Relaxed structures from a DFT study of the reaction O-AlMe2* + H2O → O-AlMe(OH)* + CH4 (co-reactant's ligand exchange; following O-H* + AlMe3 → O-AlMe2* + CH4; the grafted Al is bonded to one O and one OH of the surface) on hydroxylated monoclinic HfO2(-111), with 2.3 terminal OH and 2.3 bridging OH per nm²

They can include metastable forms, forms that only their symmetry keeps from distorting, and reference structures, such as a clean host or a free molecule. Many lattices were held, and may come from another functional. Learned potentials proposed many of the starting structures, and made any amorphous part.

A slab (1 Al, 1 C, 15 H, 36 Hf and 79 O atoms), relaxed in r2SCAN+rVV10 with the first 45 atoms held:
132
Lattice="11.8704 0 0 -4.9449 11.0328 0 0 0 27.5" pbc="T T F"
H 5.751 0.775 6.004
H 0.148 4.439 6
H 6.411 8.122 6.001
O 6.536 0.742 6.556
O 0.933 4.409 6.553
O 7.196 8.091 6.554
H 7.313 2.317 6.789
H 1.708 5.995 6.787
H -3.897 9.674 6.787
O 7.827 3.063 7.194
O 2.221 6.74 7.193
O -3.384 10.418 7.194
O 10.59 0.437 7.717
O 4.985 4.115 7.717
O -0.62 7.793 7.717
O 4.18 0.523 7.891
O -1.425 4.201 7.891
O 4.84 7.878 7.891
O 1.743 1.992 8.309
Hf 9.5 2.307 8.263
O 8.008 5.67 8.308
Hf 3.895 5.984 8.263
O 2.403 9.348 8.307
Hf -1.71 9.662 8.263
Hf 6.26 0.164 8.485
O 8.253 0.694 8.528
Hf 3.756 2.563 8.468
Hf 0.655 3.841 8.484
O 2.648 4.372 8.528
Hf -1.849 6.241 8.467
Hf 6.92 7.519 8.484
O -2.957 8.05 8.527
Hf 4.416 9.918 8.467
Hf 0.508 0.409 8.787
Hf 6.774 4.087 8.787
Hf 1.168 7.764 8.787
O 5.817 2.116 9.188
O 0.213 5.793 9.187
O 6.478 9.47 9.187
O -0.556 2.245 9.378
O 5.71 5.923 9.378
O 0.104 9.6 9.378
O 8.502 3.201 9.728
O 2.897 6.879 9.728
O -2.708 10.556 9.728
O 3.695 2.764 10.434
O -1.901 6.441 10.434
O 4.358 10.113 10.434
O 6.606 0.145 10.781
O 1.007 3.829 10.785
O 7.271 7.517 10.79
O 0.208 0.293 10.938
O 6.467 3.978 10.941
O 0.865 7.652 10.936
Hf 5.49 1.982 11.291
Hf -0.108 5.655 11.293
Hf 6.146 9.332 11.29
Hf -0.271 2.277 11.541
Hf 0.386 9.628 11.543
O 4.223 0.411 11.618
O -1.376 4.089 11.62
Hf 5.995 5.961 11.574
O 4.883 7.77 11.615
O 9.623 1.681 11.665
Hf 8.509 3.498 11.749
O 4.019 5.361 11.685
O -1.598 9.038 11.668
Hf -2.697 10.855 11.745
Hf 2.913 7.173 11.759
Hf 8.356 0.121 11.972
Hf 2.754 3.795 11.985
Hf -2.849 7.461 11.978
O 1.765 1.795 12.349
O 8.042 5.479 12.328
O 2.417 9.148 12.354
O 7.234 1.952 12.49
O 1.638 5.633 12.508
O -3.981 9.307 12.534
O 4.539 3.003 12.835
O -1.05 6.689 12.837
O 5.21 10.364 12.836
O -0.289 2.51 13.574
O 5.991 6.224 13.597
O 0.345 9.854 13.58
O 8.802 3.511 13.908
O -2.423 10.876 13.908
O 3.205 7.217 13.961
O 2.412 3.647 14.078
O -3.164 7.34 14.074
O 3.07 11.023 14.05
Hf 1.46 1.686 14.506
Hf 7.716 5.351 14.495
Hf 2.115 9.04 14.503
O 5.578 1.37 14.718
O -0.01 5.065 14.708
Hf -3.639 9.287 14.731
Hf 7.577 1.921 14.78
Hf 4.484 3.201 14.8
Hf 1.988 5.606 14.794
Hf -1.113 6.876 14.802
O 6.25 8.755 14.79
Hf 5.137 10.584 14.795
O 0.245 0.086 15.021
Hf -1.267 3.472 15.026
O 6.496 3.734 14.965
O 0.887 7.447 15.012
Hf -0.615 10.82 15.036
Hf 4.998 7.14 15.162
O 9.649 1.567 15.404
O 4.044 5.212 15.389
O -1.626 8.938 15.458
O 3.252 1.649 15.571
O -2.324 5.328 15.558
O 3.885 9.1 15.559
O 6.794 6.286 16.031
O 0.412 2.72 16.089
O 1.054 10.069 16.095
H 0.927 3.477 16.486
H 1.575 10.827 16.485
O 7.284 1.311 16.71
O 1.681 5.019 16.722
O 7.944 8.724 16.841
H 8.079 1.278 17.25
H 2.469 4.985 17.273
O 5.202 7.61 17.313
H -3.07 8.809 17.281
Al 6.976 7.298 17.445
H 4.688 8.379 17.572
H 8.772 6.495 19.092
C 7.692 6.681 19.138
H 7.227 5.737 19.44
H 7.526 7.392 19.955

A slab (1 Al, 1 C, 15 H, 36 Hf and 79 O atoms), relaxed in r2SCAN+rVV10 with the first 45 atoms held:
132
Lattice="11.8704 0 0 -4.9449 11.0328 0 0 0 27.5" pbc="T T F"
H 5.751 0.775 6.004
H 0.148 4.439 6
H 6.411 8.122 6.001
O 6.536 0.742 6.556
O 0.933 4.409 6.553
O 7.196 8.091 6.554
H 7.313 2.317 6.789
H 1.708 5.995 6.787
H -3.897 9.674 6.787
O 7.827 3.063 7.194
O 2.221 6.74 7.193
O -3.384 10.418 7.194
O 10.59 0.437 7.717
O 4.985 4.115 7.717
O -0.62 7.793 7.717
O 4.18 0.523 7.891
O -1.425 4.201 7.891
O 4.84 7.878 7.891
O 1.743 1.992 8.309
Hf 9.5 2.307 8.263
O 8.008 5.67 8.308
Hf 3.895 5.984 8.263
O 2.403 9.348 8.307
Hf -1.71 9.662 8.263
Hf 6.26 0.164 8.485
O 8.253 0.694 8.528
Hf 3.756 2.563 8.468
Hf 0.655 3.841 8.484
O 2.648 4.372 8.528
Hf -1.849 6.241 8.467
Hf 6.92 7.519 8.484
O -2.957 8.05 8.527
Hf 4.416 9.918 8.467
Hf 0.508 0.409 8.787
Hf 6.774 4.087 8.787
Hf 1.168 7.764 8.787
O 5.817 2.116 9.188
O 0.213 5.793 9.187
O 6.478 9.47 9.187
O -0.556 2.245 9.378
O 5.71 5.923 9.378
O 0.104 9.6 9.378
O 8.502 3.201 9.728
O 2.897 6.879 9.728
O -2.708 10.556 9.728
O 3.695 2.764 10.434
O -1.9 6.442 10.434
O 4.358 10.113 10.434
O 6.606 0.145 10.782
O 1.007 3.829 10.785
O 7.271 7.518 10.79
O 0.208 0.293 10.938
O 6.467 3.978 10.941
O 0.866 7.652 10.936
Hf 5.49 1.982 11.291
Hf -0.108 5.655 11.293
Hf 6.146 9.332 11.29
Hf -0.271 2.278 11.542
Hf 0.386 9.628 11.543
O 4.223 0.411 11.618
O -1.376 4.09 11.619
Hf 5.995 5.961 11.574
O 4.883 7.77 11.614
O 9.623 1.681 11.665
Hf 8.509 3.498 11.749
O 4.019 5.361 11.686
O -1.598 9.038 11.668
Hf -2.697 10.855 11.745
Hf 2.913 7.173 11.759
Hf 8.356 0.121 11.972
Hf 2.754 3.795 11.985
Hf -2.849 7.462 11.977
O 1.765 1.795 12.349
O 8.043 5.479 12.328
O 2.417 9.149 12.354
O 7.234 1.952 12.49
O 1.638 5.634 12.508
O -3.981 9.307 12.534
O 4.539 3.002 12.835
O -1.05 6.689 12.836
O 5.21 10.363 12.836
O -0.288 2.511 13.574
O 5.992 6.225 13.597
O 0.345 9.855 13.581
O 8.803 3.512 13.908
O -2.422 10.876 13.908
O 3.206 7.218 13.961
O 2.412 3.647 14.078
O -3.164 7.34 14.074
O 3.07 11.024 14.051
Hf 1.46 1.686 14.506
Hf 7.717 5.352 14.495
Hf 2.115 9.041 14.503
O 5.579 1.371 14.719
O -0.01 5.066 14.707
Hf -3.638 9.288 14.731
Hf 7.578 1.922 14.781
Hf 4.485 3.201 14.8
Hf 1.989 5.606 14.793
Hf -1.112 6.876 14.8
O 6.251 8.756 14.791
Hf 5.137 10.585 14.795
O 0.246 0.086 15.021
Hf -1.267 3.473 15.026
O 6.496 3.735 14.964
O 0.888 7.448 15.011
Hf -0.615 10.821 15.037
Hf 4.999 7.14 15.162
O 9.65 1.567 15.403
O 4.044 5.213 15.39
O -1.626 8.939 15.458
O 3.252 1.649 15.571
O -2.323 5.329 15.558
O 3.885 9.1 15.559
O 6.794 6.285 16.032
O 0.412 2.721 16.089
O 1.055 10.071 16.096
H 0.927 3.478 16.485
H 1.576 10.828 16.486
O 7.285 1.322 16.712
O 1.679 5.021 16.721
O 7.945 8.726 16.841
H 8.082 1.287 17.25
H 2.468 4.986 17.271
O 5.203 7.61 17.314
H -3.069 8.807 17.279
Al 6.977 7.298 17.444
H 4.688 8.38 17.568
H 8.773 6.479 19.083
C 7.699 6.687 19.136
H 7.212 5.761 19.458
H 7.556 7.415 19.943

A slab (1 Al, 1 C, 15 H, 36 Hf and 79 O atoms), relaxed in r2SCAN+rVV10 with the first 45 atoms held:
132
Lattice="11.8704 0 0 -4.9449 11.0328 0 0 0 27.5" pbc="T T F"
H 5.751 0.775 6.004
H 0.148 4.439 6
H 6.411 8.122 6.001
O 6.536 0.742 6.556
O 0.933 4.409 6.553
O 7.196 8.091 6.554
H 7.313 2.317 6.789
H 1.708 5.995 6.787
H -3.897 9.674 6.787
O 7.827 3.063 7.194
O 2.221 6.74 7.193
O -3.384 10.418 7.194
O 10.59 0.437 7.717
O 4.985 4.115 7.717
O -0.62 7.793 7.717
O 4.18 0.523 7.891
O -1.425 4.201 7.891
O 4.84 7.878 7.891
O 1.743 1.992 8.309
Hf 9.5 2.307 8.263
O 8.008 5.67 8.308
Hf 3.895 5.984 8.263
O 2.403 9.348 8.307
Hf -1.71 9.662 8.263
Hf 6.26 0.164 8.485
O 8.253 0.694 8.528
Hf 3.756 2.563 8.468
Hf 0.655 3.841 8.484
O 2.648 4.372 8.528
Hf -1.849 6.241 8.467
Hf 6.92 7.519 8.484
O -2.957 8.05 8.527
Hf 4.416 9.918 8.467
Hf 0.508 0.409 8.787
Hf 6.774 4.087 8.787
Hf 1.168 7.764 8.787
O 5.817 2.116 9.188
O 0.213 5.793 9.187
O 6.478 9.47 9.187
O -0.556 2.245 9.378
O 5.71 5.923 9.378
O 0.104 9.6 9.378
O 8.502 3.201 9.728
O 2.897 6.879 9.728
O -2.708 10.556 9.728
O 3.695 2.764 10.434
O -1.901 6.441 10.434
O 4.358 10.113 10.434
O 6.606 0.145 10.781
O 1.007 3.829 10.785
O 7.271 7.518 10.79
O 0.208 0.293 10.938
O 6.467 3.978 10.941
O 0.865 7.652 10.936
Hf 5.49 1.982 11.291
Hf -0.108 5.655 11.293
Hf 6.146 9.333 11.29
Hf -0.271 2.277 11.541
Hf 0.386 9.628 11.543
O 4.223 0.411 11.618
O -1.376 4.089 11.62
Hf 5.995 5.962 11.574
O 4.883 7.77 11.614
O 9.623 1.681 11.665
Hf 8.509 3.497 11.749
O 4.019 5.361 11.686
O -1.598 9.038 11.668
Hf -2.697 10.855 11.745
Hf 2.913 7.173 11.76
Hf 8.356 0.121 11.973
Hf 2.754 3.795 11.985
Hf -2.849 7.461 11.978
O 1.765 1.795 12.349
O 8.042 5.479 12.328
O 2.417 9.149 12.354
O 7.234 1.951 12.489
O 1.638 5.634 12.508
O -3.981 9.307 12.534
O 4.538 3.001 12.835
O -1.05 6.689 12.837
O 5.21 10.363 12.837
O -0.288 2.512 13.574
O 5.992 6.225 13.597
O 0.345 9.856 13.58
O 8.803 3.512 13.908
O -2.422 10.876 13.908
O 3.205 7.218 13.961
O 2.412 3.647 14.078
O -3.164 7.34 14.075
O 3.07 11.024 14.051
Hf 1.461 1.686 14.506
Hf 7.717 5.351 14.495
Hf 2.116 9.041 14.503
O 5.578 1.371 14.72
O -0.01 5.066 14.709
Hf -3.639 9.287 14.732
Hf 7.577 1.922 14.782
Hf 4.484 3.202 14.8
Hf 1.987 5.606 14.794
Hf -1.113 6.876 14.802
O 6.251 8.756 14.792
Hf 5.137 10.585 14.796
O 0.246 0.086 15.022
Hf -1.267 3.472 15.026
O 6.495 3.735 14.962
O 0.887 7.448 15.012
Hf -0.615 10.821 15.037
Hf 4.999 7.139 15.161
O 9.65 1.567 15.404
O 4.045 5.212 15.389
O -1.626 8.939 15.458
O 3.252 1.649 15.571
O -2.324 5.328 15.558
O 3.886 9.1 15.559
O 6.793 6.283 16.031
O 0.412 2.72 16.089
O 1.055 10.07 16.096
H 0.927 3.476 16.486
H 1.575 10.826 16.487
O 7.285 1.323 16.713
O 1.682 5.022 16.722
O 7.946 8.72 16.842
H 8.081 1.289 17.252
H 2.471 4.987 17.271
O 5.203 7.61 17.313
H -3.067 8.803 17.278
Al 6.976 7.295 17.444
H 4.691 8.383 17.564
H 8.747 6.362 19.035
C 7.698 6.667 19.13
H 7.148 5.792 19.493
H 7.657 7.421 19.923

A slab (1 Al, 1 C, 15 H, 36 Hf and 79 O atoms), relaxed in r2SCAN+rVV10 with the first 45 atoms held:
132
Lattice="11.8704 0 0 -4.9449 11.0328 0 0 0 27.5" pbc="T T F"
H 5.751 0.775 6.004
H 0.148 4.439 6
H 6.411 8.122 6.001
O 6.536 0.742 6.556
O 0.933 4.409 6.553
O 7.196 8.091 6.554
H 7.313 2.317 6.789
H 1.708 5.995 6.787
H -3.897 9.674 6.787
O 7.827 3.063 7.194
O 2.221 6.74 7.193
O -3.384 10.418 7.194
O 10.59 0.437 7.717
O 4.985 4.115 7.717
O -0.62 7.793 7.717
O 4.18 0.523 7.891
O -1.425 4.201 7.891
O 4.84 7.878 7.891
O 1.743 1.992 8.309
Hf 9.5 2.307 8.263
O 8.008 5.67 8.308
Hf 3.895 5.984 8.263
O 2.403 9.348 8.307
Hf -1.71 9.662 8.263
Hf 6.26 0.164 8.485
O 8.253 0.694 8.528
Hf 3.756 2.563 8.468
Hf 0.655 3.841 8.484
O 2.648 4.372 8.528
Hf -1.849 6.241 8.467
Hf 6.92 7.519 8.484
O -2.957 8.05 8.527
Hf 4.416 9.918 8.467
Hf 0.508 0.409 8.787
Hf 6.774 4.087 8.787
Hf 1.168 7.764 8.787
O 5.817 2.116 9.188
O 0.213 5.793 9.187
O 6.478 9.47 9.187
O -0.556 2.245 9.378
O 5.71 5.923 9.378
O 0.104 9.6 9.378
O 8.502 3.201 9.728
O 2.897 6.879 9.728
O -2.708 10.556 9.728
O 3.695 2.764 10.434
O -1.9 6.442 10.434
O 4.358 10.113 10.434
O 6.606 0.145 10.781
O 1.007 3.829 10.785
O 7.271 7.518 10.79
O 0.208 0.293 10.938
O 6.467 3.978 10.941
O 0.865 7.652 10.936
Hf 5.49 1.982 11.291
Hf -0.108 5.655 11.293
Hf 6.146 9.333 11.29
Hf -0.27 2.278 11.541
Hf 0.386 9.628 11.543
O 4.223 0.411 11.617
O -1.376 4.09 11.619
Hf 5.995 5.962 11.575
O 4.883 7.77 11.614
O 9.624 1.681 11.666
Hf 8.509 3.498 11.749
O 4.019 5.361 11.686
O -1.598 9.038 11.668
Hf -2.697 10.855 11.745
Hf 2.913 7.173 11.76
Hf 8.356 0.121 11.973
Hf 2.754 3.795 11.985
Hf -2.849 7.461 11.978
O 1.765 1.795 12.349
O 8.042 5.479 12.329
O 2.417 9.149 12.354
O 7.234 1.952 12.489
O 1.638 5.634 12.508
O -3.981 9.307 12.533
O 4.539 3.002 12.835
O -1.05 6.689 12.837
O 5.21 10.363 12.836
O -0.287 2.513 13.574
O 5.992 6.226 13.598
O 0.346 9.856 13.58
O 8.803 3.513 13.908
O -2.422 10.877 13.907
O 3.206 7.218 13.962
O 2.412 3.648 14.078
O -3.163 7.34 14.074
O 3.071 11.024 14.051
Hf 1.461 1.687 14.506
Hf 7.717 5.352 14.496
Hf 2.116 9.041 14.503
O 5.579 1.371 14.719
O -0.009 5.066 14.709
Hf -3.638 9.288 14.73
Hf 7.577 1.922 14.781
Hf 4.484 3.202 14.8
Hf 1.988 5.607 14.794
Hf -1.113 6.876 14.802
O 6.252 8.757 14.792
Hf 5.138 10.585 14.795
O 0.246 0.087 15.02
Hf -1.267 3.473 15.026
O 6.496 3.736 14.963
O 0.888 7.448 15.012
Hf -0.615 10.821 15.036
Hf 4.999 7.14 15.163
O 9.65 1.568 15.403
O 4.045 5.213 15.391
O -1.625 8.939 15.457
O 3.252 1.65 15.571
O -2.323 5.329 15.558
O 3.886 9.1 15.559
O 6.795 6.285 16.034
O 0.412 2.721 16.089
O 1.055 10.07 16.096
H 0.927 3.477 16.486
H 1.576 10.828 16.486
O 7.285 1.321 16.711
O 1.682 5.021 16.721
O 7.947 8.727 16.839
H 8.08 1.286 17.251
H 2.472 4.985 17.27
O 5.206 7.613 17.315
H -3.066 8.81 17.277
Al 6.979 7.301 17.444
H 4.693 8.384 17.57
H 8.746 6.342 19.025
C 7.713 6.693 19.133
H 7.138 5.853 19.537
H 7.721 7.471 19.904
